Simulation summary

Q: What does HSE06 hybrid DFT give for orthorhombic In3Ga2AsP4 (space group Imm2, no. 44)?
A: The calculated minimum direct energy gap is 1.394 eV and the hole eff. mass (directional harmonic avg.) is 0.189 m_0.

Q: What does DD-r²SCANH give for trigonal Mg5CdO6 (space group P-3m1, no. 164)?
A: The calculated minimum direct energy gap is 5.634 eV.

Task: estimate the HSE06 hybrid DFT result for cubic ordered Mg0.75Hg0.25Se (space group P-43m, no. 215) (at the lattice parameters of Mg3HgS4).
Answer: calculated minimum direct energy gap 2.754 eV

Q: What does HSE06@PBE give for tetragonal LiBeAs (space group P4/nmm, no. 129) (biaxially strained by +1.5% in the (100) plane)?
A: The calculated minimum direct energy gap is 1.864 eV.

Q: What does RS-DDH give for elpasolite Cs2KScCl6 (space group Fm-3m)?
A: The calculated minimum direct energy gap is 7.515 eV.

Q: What does TASK give for tetragonal LiBSiS4 (space group I-4, no. 82)?
A: The calculated minimum direct energy gap is 4.247 eV.

Q: What does MN15-L give for Ga3PAsSb (space group C222)?
A: The calculated minimum direct energy gap is 0.909 eV.

Task: estimate the BLYP result for RbMgAs (space group P4/nmm).
Answer: calculated minimum direct energy gap 0.865 eV